DFT results

LuYAu2 (Fm-3m) by linear response in r²SCAN -> electron-phonon coupling λ in r2SCAN 0.55
cubic La6YTh (Fm-3m, #225) by linear response in r²SCAN -> electron-phonon coupling λ in r2SCAN 2.39
tetragonal RaSr4 (I4/m, #87) by linear response in r²SCAN -> electron-phonon coupling λ in r2SCAN 0.20
SrRh6SiSb3 (P-6m2) by linear response in r²SCAN -> electron-phonon coupling λ in r2SCAN 0.22
tetragonal YNb4TcOs4 (P4/mmm, #123) by linear response in r²SCAN -> electron-phonon coupling λ in r2SCAN 0.56
tetragonal Sc4PbCBi (I4mm, #107) by linear response in r²SCAN -> electron-phonon coupling λ in r2SCAN 0.28
hexagonal YScB4 (P6/mmm, #191) by linear response in r²SCAN -> electron-phonon coupling λ in r2SCAN 0.37
rhombohedral Ra2CuCd (R3m, #160) by linear response in r²SCAN -> electron-phonon coupling λ in r2SCAN 0.32
CuPH (P4/nmm) by linear response in r²SCAN -> electron-phonon coupling λ in r2SCAN 0.36
tetragonal La2AcIn (P4/mmm, #123) by linear response in r²SCAN -> electron-phonon coupling λ in r2SCAN 2.36
rhombohedral ScTiN2 (R-3m, #166) by linear response in r²SCAN -> electron-phonon coupling λ in r2SCAN 0.46
fluorite-type RhH2 by linear response in r²SCAN -> electron-phonon coupling λ in r2SCAN 0.37